Calculations on the Al6 Fe5 (0 0 1) surface (space group Immm, #71) with r2SCAN+rVV10 yield a surface energy γ of 2.1 J m-2.
With r2SCAN meta-GGA, we obtain for Ca1 Ge1 Te2 (space group Pm, #6) a largest principal value of the r2SCAN BTE lattice thermal conductivity tensor at 300 K of 4.64 W m⁻¹ K⁻¹.
With derived from AMSET without the carriers' screening of phonons (r2SCAN's bands fitted to HSE06's, with spin-orbit coupling), and from the phonons' Boltzmann equation (r2SCAN+rVV10), we obtain for LiAlTe2 (space group I-42d) a peak n-type ZT at 600 K with the lattice thermal conductivity scaled from 300 K of 0.228.
With r2SCAN+rVV10, we obtain for Ag1 Cu1 Te3 Zr1 (space group C2/m, #12) an incompressibility of 43 GPa.
With G₀W₀@r2SCAN, we obtain for anticotunnite Rb₂S (start: r²SCAN) a lowest direct r2SCAN+G0W0 bandgap of 4.06 eV and an Eg,dir − Eg (G0W0 on r2SCAN) of 0.00 eV.
With r2SCAN meta-GGA, we obtain for Hf2 Sb1 Zr1 (space group Cmcm, #63) (no spin) a volumetric mass density of 10.54 g/cc, a cohesive energy of 5.62 eV/atom and a total density of states (TDOS) at EF of 0.714 per eV per atom.
Calculations on chalcopyrite AgAlSe2 (space group I-42d) with perturbation theory (r2SCAN) yield an electronic relative permittivity εel provided to AMSET of 6.1.
Calculations on the (001) surface of SrSc2O2 (space group I4/mmm) with r2SCAN+rVV10 yield a surface energy γ of 0.8 J m-2.
With r2SCAN meta-GGA, we obtain for Ti2ON (space group P4/mmm) an E_form of -2.2 eV/atom.
With r2SCAN+U, we obtain for Nb4 O12 V1 (space group P1, #1) an incompressibility of 90 GPa.
Calculations on tetragonal spinel CuCr₂O₄ with Boltzmann equation in the hybrid HSE06 (remark: without scattering by spins) yield a κL anisotropy (max/min) at 300 K from the HSE06 phonon BTE of 1.26, a phonon thermal conductivity κph in the direction where it is lowest, from the Boltzmann equation with HSE06 at 300 K of 6.08 W m⁻¹ K⁻¹, a mean phonon thermal conductivity at 300 K from Boltzmann transport with the HSE06 hybrid functional of 7.13 W m⁻¹ K⁻¹ and an orientation-averaged phonon thermal conductivity at 300 K for a crystallite size of 20 nm, calculated with the HSE06 hybrid functional of 3.56 W m⁻¹ K⁻¹.
Calculations on double perovskite Ba2NiMoO6 (space group Fm-3m) (temperature: 300, grain: 20) with Boltzmann equation in r2SCAN+U yield a r2SCAN+U BTE mode-averaged phonon linewidth normalized by frequency at 300 K of 1.49 % and a relative contribution of phonon coherences to the lattice thermal conductivity at 300 K (BTE, r2SCAN+U) of 4.72 %.